The F_{O}-N_{i} associate in baddeleyite-type HfO2 was studied in DFT-HSE06 (remark: F_O–N_i(-2) can rearrange into a lower defect; F_O–N_i can rearrange into a lower defect), where its total magnetic moment in charge state -2 equals 0 μ_B.